First-principles data

We ran revPBE on the (100) surface of ordered Hf0.5Ti0.5Si (Pmn2_1) (5.6 Å slab) and found that its density of electronic states g(E) within roughly 0.2 eV on either side of the Fermi level is 0.505 states/eV per atom. When a film, in (110) orientation, of Ta (around 9 angstroms thick, outermost tantalum swapped out for molybdenum) is calculated with PBEsol, the density of electronic states g(E) within roughly 0.2 eV on either side of the Fermi level is 0.962 states/eV per atom. When the (001) surface of InBi (P4/nmm) (9.7 Å slab) is calculated with PW91 (remark: doubtful), the density of electronic states g(E) within roughly 0.2 eV on either side of the Fermi level is 0.333 states/eV per atom. We ran PBEsol on the (010) surface of ordered PtGe0.5Si0.5 (Pmc2_1) (12.0 Å slab) and found that its density of electronic states g(E) within roughly 0.2 eV on either side of the Fermi level is 0.452 states/eV per atom. When the (100) surface of TiTaGeSi3 (C2) (8.4 Å slab) is calculated with PBEsol, the density of electronic states g(E) within roughly 0.2 eV on either side of the Fermi level is 0.570 states/eV per atom. We ran WC on a film, in (111) orientation, of Fe (around 8 angstroms thick, outermost iron swapped out for manganese) (remark: doubtful) and found that its density of electronic states g(E) within roughly 0.2 eV on either side of the Fermi level is 1.351 states/eV per atom. We ran PBE on the (100) surface of FeCoB2 (Pmn2_1) (9.0 Å slab) and found that its density of electronic states g(E) within roughly 0.2 eV on either side of the Fermi level is 0.585 states/eV per atom, its spin polarization near the Fermi level is -54.98 % and its maximum local spin moment is 2.022 μB. We ran AM05 on the (100) surface of PtCu5 (C2/m) (20.9 Å slab) and found that its density of electronic states g(E) within roughly 0.2 eV on either side of the Fermi level is 0.329 states/eV per atom.